the reaction MoF* + H* → Mo* + HF* on Si-terminated Mo3Si(110) by rev-vdW-DF2 (remark: this method missed its lab check; the saddle is only one stage's, and another may be higher; DFT didn't follow the whole path) => ΔE‡ from the separately adsorbed reactants 1.51 eV
bare Mo(110) versus amorphous SiO2 with 4.1 OH per nm², initial uptake of bis(ethylbenzene)molybdenum after the inhibitor aniline (100 Pa; a layer with a one-molecule gap in each cell wherever it stays), precursor at 10 Pa by transition-state theory on rev-vdW-DF2//r²SCAN+rVV10 (no better than guessing on published processes) (remark: this method missed its lab check on sticking probabilities; first steps on ideal surfaces, not a film's selectivity; one patch of a glass that a learned potential made; the limits are for a further step that takes 1 s or no time; the slab has a lower form; this approach missed its lab check on selectivity; uptake on Mo(110) may be too high; uptake on SiO2 is rough) => lower limit of log10 of the uptake-rate ratio Mo(110)/SiO2 at 150 °C 6.5, lower limit of log10 of the uptake-rate ratio Mo(110)/SiO2 at 250 °C 6.4, lower limit of log10 of the uptake-rate ratio Mo(110)/SiO2 at 350 °C 6.3, upper end of the range of log10(rate on Mo(110) / rate on SiO2) for uptake at 150 °C 8.9, upper end of the range of log10(rate on Mo(110) / rate on SiO2) for uptake at 250 °C 10.9, upper end of the range of log10(rate on Mo(110) / rate on SiO2) for uptake at 350 °C 12.3
gas-phase dissociative electron attachment e⁻ + AsH2(tBu) → AsH(tBu)⁻ + H by r²SCAN-D4//ωB97X-D3(BJ) (remark: not checked against measurements) => 0 K thermochemical limit for the reaction 2.00 eV
SiO2(101) (α-cristobalite, 4.9 NH2/nm²), band of the N-C stretch of CH2 bonded to C and N (mixed with the N-C stretch of CH3 bonded to N; skeletal bend at Hf bonded to five N; 2 modes per cell) at the reacting site after the step N-H* + Hf(NEtMe)4 → N-Hf(NEtMe)3* + HNEtMe, 1.6 nm² cell by rev-vdW-DF2 (remark: one of several forms of this termination; the product may have lower forms) => average length of the bonds undergoing the stretching vibration 1.458 Å
gas-phase ion-pair formation e⁻ + Ir(thd)(CO) → Ir(thd)⁻ + CO⁺ + e⁻, thd: 2,2,6,6-tetramethyl-3,5-heptanedionato by PBE0-D3(BJ)//ωB97X-D3(BJ) (remark: not checked against measurements; a ground state's spin is unsure) => 0 K thermochemical limit for the reaction 16.61 eV
free-standing (110) slab of tetragonal (P42/nmc) ZrO2 with 6 cation layers, indexed on a 3.6 × 3.6 × 5.2 Å cell, at -1.5% biaxial strain, bare by r²SCAN+rVV10 (remark: not checked against measurements; it may have no barrier to the lower form; only metastable) => effective coordination number (ECN) in cation layer 1 from the surface, top and bottom averaged 4.9, effective coordination number (ECN) in cation layer 2 from the surface, top and bottom averaged 6.5, effective coordination number (ECN) in cation layer 3 from the surface, top and bottom averaged 6.8
fluorinated monoclinic HfO2(001), with 7.6 bridging F per nm² by r²SCAN on r²SCAN+rVV10 geometries (remark: one of several forms of this termination; the surface is metastable, as it has a lower form) => ε∞,⊥ (thin-slab center, field along the surface normal) 4.3
[CrO2(O2)(H2O)] in water, roughly trigonal bipyramidal, singlet, ligand bound by 2 O; ligand, in any protonation state: peroxide by B3LYP-D4/C-PCM with 12 explicit outer waters => mean chromium–ligand oxygen bond length 1.833 Å, mean Cr–O(oxido) bond length 1.574 Å, average chromium–water bond length 1.912 Å, number of solute–H···OH₂ hydrogen bonds to the outer waters 2, count of accepted hydrogen bonds from outer-sphere water 4
GaN, Ga_N center, charge +3, spin 1/2, about Cs symmetry, nucleus: N with 4 Ga at 1.93 to 1.96 Å, 2.91 Å from the atom with the most spin, mean of 2 alike by HSE06 hybrid DFT (remark: this charge is never the stable one) => ¹⁴N isotropic hyperfine coupling constant 25.4 MHz, b(¹⁴N) in A∥ = a + 2b 4.89 MHz, e²Qq/h (¹⁴N) 0.46 MHz, quadrupole asymmetry parameter 0.48, Voronoi spin population of the atom 0.097 electrons, integrated s spin density inside the atomic PAW sphere 0.009 electrons
Ge(111):Br, reaction H2(g) + Br* → H* + HBr(g) (exchange with a surface group; the two bonds swap partners) at a surface Ge atom, 1.25 nm² cell by r²SCAN+rVV10 => transition-state interatomic distance of the H–Ge bond made in the reaction 1.76 Å, transition-state interatomic distance of the H–Br bond made in the reaction 1.74 Å, TS bond length of the H–H bond that is cleaved 0.95 Å, d(Ge–Br) at the TS (bond cleaved) 2.86 Å, lower bound on the imaginary frequency of the transition state 923 cm-1
L12 Al3Lu in Pm-3m, (001) top surface, current along [100], single crystal with fully diffuse surfaces by r²SCAN + a Boltzmann size-effect model (remark: not checked against measurements; its bulk resistivity comes from a calculation that missed its lab check) => thin-film resistivity at 295 K and 5 nm thickness 18.6 μΩ cm, thin-film resistivity at 295 K and 10 nm thickness 13.4 μΩ cm, thin-film resistivity at 295 K and 20 nm thickness 10.2 μΩ cm
bare Ru(0001), HfI4 adsorbed on a full inhibitor layer of butanethiol (bound by BuSH → C4H9S* + ½ H2; 5.7 per nm²), less one molecule per cell,, 1.57 nm² cell by optB88-vdW//r²SCAN+rVV10 (remark: not checked against measurements; it binds more strongly between the inhibitors) => molecular adsorption energy (negative if bound) -0.97 eV